Simulation summary

compound, space group, system, method, remark, E_surf [J/m2]
Mg3Hf4Co4Cu3Sb7, R3, "(41-50) surface, no spin", DFT (r2SCAN), may be polar, 1.45
Be4HgTe5(201) surface, P-4m2, -, r2SCAN+rVV10, perhaps lowered by a distortion, 0.50
GaS3SiY5(301) surface, Cm, -, DFT (r2SCAN), -, 0.80
N3ScTi2(111) surface, P4/nmm, -, DFT (r2SCAN), -, 1.51
Ir6W(11-20) surface, P6_3/m, -, DFT (r2SCAN), -, 3.03
AlFe2V(210) surface, Fm-3m, no spin, DFT (r2SCAN), -, 3.64
InSb2Se6(10-11) surface, P-31m, -, r2SCAN+rVV10, -, 0.28
Hf4P8U3(01-12) surface, R-3m, -, DFT (r2SCAN), -, 0.95
Nb2Sb3S4, P21/m, (001) surface, r2SCAN+D4, -, 0.19
MgAs2O6, P-31m, (10-11) surface, r2SCAN+rVV10, -, 1.25
Ag3Zr(101) surface, I4/mmm, -, DFT (r2SCAN), -, 1.38
C21Sc17Ta4Ti4(101) surface, P-1, -, DFT (r2SCAN), -, 2.02
AlCu4Ga3Te8(101) surface, P-4, -, r2SCAN+rVV10, -, 0.56
Ti2Co3Si, P63/mmc, (10-11) surface, DFT (r2SCAN), -, 2.47
Li2MgSe2(201) surface, P4_2/nmc, -, r2SCAN+rVV10, -, 0.52
MgPd8Sb2(123) surface, Immm, -, DFT (r2SCAN), -, 1.17
Be4BrClP2(103) surface, I-42m, -, r2SCAN+rVV10, -, 0.69
KRh2Sb2, I4/mmm, (001) surface, r2SCAN+rVV10, -, 0.42
GdBi6Ge5SbTe14, Cm, (010) surface, r2SCAN+rVV10, -, 0.48
BaCsSiTe3(33-1) surface, C2/m, -, DFT (r2SCAN), -, 0.28
HoLi2Te4Y(0001) surface, P3m1, -, r2SCAN+rVV10, may be polar, 0.44
Ge3La2Th2(110) surface, I2_13, -, DFT (r2SCAN), -, 1.11
Au7Bi4CoSb12(10-14) surface, R-3, no spin, DFT (r2SCAN), perhaps lowered by a distortion, 0.50
BiLuNa2Te4(001) surface, P2/m, -, r2SCAN+rVV10, -, 0.45
K2O4RbV(101) surface, Pnma, -, DFT (r2SCAN), -, 0.41
As3ScZn3(0001) surface, P6_3mc, -, DFT (r2SCAN), may be polar, 0.57
Pt8Sn, P-31m, (2-1-12) surface, DFT (r2SCAN), -, 1.59
FeGa4Ni24Si3(100) surface, Pm-3m, -, DFT (r2SCAN), -, 2.34
Sc8Ag4Ga3Sn, P4/mmm, (001) surface, DFT (r2SCAN), -, 1.59
AlGa3O6(100) surface, P2_1/m, -, DFT (r2SCAN), -, 0.64
CsCu2NbO4, I4/mcm, (110) surface, DFT (r2SCAN), -, 0.20
Mg3O6W(01-12) surface, R-3, -, DFT (r2SCAN), -, 1.17